Formula; Symmetry; Functional; Volume-normalised absorption cross-section of a small spherical particle in water over 400–700 nm [μm²/μm³]; Volume-normalised absorption cross-section of a small spherical particle in water over 700–1350 nm [μm²/μm³]
La2Cu3Sn; Fmmm; r2SCAN meta-GGA; 24; 6.5
hexagonal Ti2AgC; P63/mmc; r2SCAN meta-GGA; 19; 5.3
tetragonal BaFe2P2; I4/mmm; r2SCAN meta-GGA; 18; 3.8
orthorhombic Zr2Cu2Ga3; Cmcm; r2SCAN meta-GGA; 16; 5.1
SmIrIn; P-62m; r2SCAN meta-GGA; 14; 5.6
tetragonal LaRh2SnAs; P4/nmm; r2SCAN meta-GGA; 18; 6.8
orthorhombic ZrRh6Al5; Cmmm; r2SCAN meta-GGA; 14; 5.9
tetragonal ScCo2B2C; I4/mmm; r2SCAN meta-GGA; 17; 4.1